Simulation summary

The (100) face of HgP$_2$ (mercury phosphide) (Pna2$_1$, orthorhombic) (9.8-Å-thick slab) was studied in r²SCAN, where its calculated band gap equals 1.39 eV.